Calculated properties

monoclinic Rb2Zn(CO3)2 [C2/m] by hybrid DFT (HSE06) -> calculated Eg (direct) 4.95 eV, calculated band gap with SOC 4.82 eV